DFT results

Within HSE06, Ba2PbTiO6 in Fm-3m is found to have a calculated band gap of 2.94 eV.

ZrCoGe in Pnma was studied in MS1, where its density of states within about 0.4 eV of the Fermi level equals 0.652 states/eV per atom.